Computed values

| Crystal | Symmetry | Case | Functional | Result |
|---|---|---|---|---|
| Cs2HgI4 | P21 | Se substituting for I (site 3 of 4), 1 in 16 | DSH | calculated occupied-unoccupied gap 2.723 eV; net spin magnetisation per cell 1 μB; largest local magnetic moment (spin contribution) 0.575 μB |
| tetragonal MgIn2SnAs4 | I-42m, No. 121 | point defect Ge_In, site fraction 1/10 | BEEF-vdW | calculated occupied-unoccupied gap 0.000 eV |